Simulation summary

| Formula | System | Theory | Remark | ΔG_PC relative to isolated reactants (T = 25 °C) [kJ/mol] |
|---|---|---|---|---|
| the aqueous cleavage of the Si-O bond of SiF3-OSi(OH)F2 (a cluster model of SiO2) by HF | 3 further explicit waters, etchant at 1 mol/L, associative path | ωB97M-V/C-PCM//B3LYP-D4 | this method missed its lab check | 11.2 |